Calculated properties

We ran HSE on the (C_N–Si_B) defect complex in cubic BN in F-43m (charge +1, spin 1/2, about C3v symmetry, nucleus: B with 3 N at 1.56 to 1.58 Å and 1 C at 1.57 Å, 1.57 Å from the atom with the most spin, mean of 3 alike) (remark: probably depends on the cell's size) and found that its ¹¹B quadrupolar coupling constant CQ is -0.99 MHz, its electric field gradient asymmetry parameter is 0.28, its Voronoi spin population of the atom is 0.008 electrons, its site-projected net spin of s character (PAW sphere) is -0.002 electrons and its net p-electron spin within the atom's projector augmented-wave sphere is 0.004 electrons.

When the (B_Si–V_Si) defect complex in 3C-SiC in F-43m (3C polytype, charge -1, spin 1, about Cs symmetry, nucleus: B with 4 C at 1.66 to 1.79 Å, part of the defect, 4.96 Å from the atom with the most spin) is calculated with DD-PBE0 on HSE06 geometries (remark: the ground state is unsure; may be spin-contaminated; the sign means little, as η is near 1), the ¹¹B quadrupolar coupling constant CQ is -0.55 MHz.

When the (Al_Si–B_Si) defect complex in tetragonal HfSiO4 in I41/amd (charge -1, spin 1/2, about Cs symmetry, nucleus: B with 4 O at 1.45 to 1.62 Å, part of the defect, 1.62 Å from the atom with the most spin) is calculated with HSE, the ¹¹B quadrupolar coupling constant CQ is 1.68 MHz, the electric field gradient asymmetry parameter is 0.14, the Voronoi spin population of the atom is -0.014 electrons, the site-projected net spin of s character (PAW sphere) is -0.003 electrons and the net p-electron spin within the atom's projector augmented-wave sphere is -0.012 electrons.